First-principles data

| formula | space group | theory | result |
|---|---|---|---|
| Cu2GeS3 | Imm2 | r2SCAN meta-GGA | magnetic moment 0.00 μB per atom |
| tetragonal BeTa4Si3As4 | P-42m | r2SCAN meta-GGA | volume 15.8 Å^3/atom |